Computed values

## CuAu-type In₀.₅Ga₀.₅As, C_As, In and Ga in alternate (001) planes (the real alloy is mostly random), charge -1, C2v symmetry, local vibrational mode: the 2nd highest of 3
PBEsol at r2SCAN's lattice results
harmonic vibrational frequency (64-site supercell, single k-point): 528 cm-1

## β-Si₃N₄(0001) with 6.0 surface NH₂ and 6.0 surface NH species per square nanometre, reaction N-HfCl2(NH2)* + NH3 → N-HfCl(NH2)2* + HCl (co-reactant's ligand exchange; following N-H* + HfCl4 → N-HfCl3* + HCl and then N-HfCl3* + NH3 → N-HfCl2(NH2)* + HCl; the grafted Hf is bonded to one N and three NH2 of the surface), 1.50 nm² slab cell
ωB97M-V//r2SCAN+rVV10 results
remark: r2SCAN+rVV10 missed its lab check on barriers
activation barrier from an intermediate: 1.25 eV
ΔE‡ measured from the infinitely separated reactants: 0.67 eV
energy barrier of the reverse surface reaction, from adsorbed products: 1.07 eV
energetic span δE, max(Ej − Ei) with state j after state i, desorption included: 1.90 eV

## Si₂₈B₆P₄O₇₅ model of BPSG with three B and two P for every 14 Si, reaction P=O + H2O → P(OH)-OH of one molecule with one P=O bond, at one 1.46 Å bond picked for a low product, with the attacked P bonded to 4 O, and the double bond's O to 1 P
r2SCAN+rVV10 results
remark: the glass is a bond-switching model
ΔE_ZPE at the TS (vs. free gas + empty glass): 0.03 eV

## gaseous GeCl3(Me-amd), name: trichloro(N,N'-dimethylacetamidinato)germane
ωB97M-V//ωB97X-D3(BJ) results
cation relaxation energy (E_relaxed − E_neutral geometry): -0.43 eV

## Ga substituting for one Mo atom 2.3 Å beneath the stepped Mo(321) surface
rev-vdW-DF2 results
remark: this method missed its lab check on pure metals
E_subst for Ga replacing Mo, with μ(Ga) = E(GaH₃, gas) − (3/2)E(H₂, gas) and μ(Mo) = E(solid Mo) per atom: -1.41 eV
E_segr from a like site at 4.0 Å depth to this site (negative if exothermic): 0.11 eV

## bare tungsten(110), reaction C4H10N* → C4H9* + HN* at a full inhibitor layer of butylamine (bound by BuNH2 → C4H10N* + ½ H2; 6.1 per nm²), lateral cell area: 1.48 nm²
transition-state theory on r2SCAN+rVV10 results
remark: this method missed its lab check on layers' densities and losses; the loss may only thin the layer; the product can fall back, so it assumes a further step that takes 1 s; the products may lie far above their lowest places; with estimated vibrations
common logarithm of the net per-site reaction rate in s⁻¹ at 150 °C, competition from other reactions ignored: -2.8
common logarithm of the net per-site reaction rate in s⁻¹ at 250 °C, competition from other reactions ignored: 0.4
common logarithm of the net per-site reaction rate in s⁻¹ at 350 °C, competition from other reactions ignored: 2.5
common logarithm of the net per-site reaction rate in s⁻¹ at 450 °C, competition from other reactions ignored: 3.4

## IrAl in Pm-3m, (111) surface, outer planes as cut: Al/Ir/Al/Ir at depths of 0.0/0.9/1.7/2.6 Å
rev-vdW-DF2 results
remark: not checked against measurements
work function: 4.8 eV

## In-site-doped InAs (F-43m) with 6.6×10²⁰ Cd atoms per cm³ (3.7% of that sublattice), ordered neutral dopants, r2SCAN+rVV10 lattice parameters of the pristine host, spin-orbit coupling neglected
LAK on r2SCAN geometries results
remark: the same calculation in HSE06 missed its lab check
calculated change in the gap between the host-like VBM and CBM on doping: -0.024 eV

## α-cristobalite SiO₂(101) with 4.9 Q³ silanols/nm², C atom (in C7H15N2, which has no bond to the surface; bonded to H and 2 C) of reacted N,N'-dimethyl-2,4-pentanediimine (enamine) (turned into C7H15N2 (with H from the slab, with no bond to the surface)), at a coverage of 0.61/nm²
PBEsol ΔSCF on r2SCAN+rVV10 geometries results
remark: not checked against measurements; other products may be lower
core-level C 1s binding-energy shift (relative to C bonded to H and 2 C in gaseous Hnacnac): 1.10 eV

## O_i in a melt-quenched a-InGaZnO₄ model, dT/dt = -3 K/ps during the quench, peroxide configuration when the defect charge is 0, one O coordinated by Zn (2.05 Å) and two In (2.24, 2.26 Å), the other by two In (2.13, 2.17 Å), Fermi energy at the conduction band edge, relative to ½O₂
r2SCAN meta-GGA results
remark: a learned potential made the glass; not checked against measurements, and a related check on crystals missed; a single hole may be bound too weakly; one site in one model; includes a lasting rearrangement of the glass
E_form, charge state -1: 0.35 eV

## SiH3OC(CH3)(CHC(CH3)(O)) adsorbed on Sc/Si-terminated ScSi(010) (axes c < a < b)
RPBE//rev-vdW-DF2 results
remark: the same calculation in rev-vdW-DF2 missed its lab check; the program warned about an electronic state; a lower, chelated state may have been missed
adsorption energy E_ads (negative = bound): -1.71 eV
formation energy relative to CH₄(g), H₂O(g), SiH₄(g) and H₂(g): 4.50 eV

## clean (111) surface of Pt, reaction Hf(NMe2)4 → Hf(NMe2)3* + NMe2* (dissociative adsorption), 1.07 nm² slab cell
r2SCAN+rVV10 results
remark: this method missed its lab check on barriers; a higher saddle may lie on the way; crowded by its periodic images; its electronic state is in doubt; the saddle covers only a later part of the step
barrier height referenced to the adsorbed state: 0.89 eV
ΔE‡ measured from the infinitely separated reactants: -3.38 eV
activation energy of the reverse reaction: 0.06 eV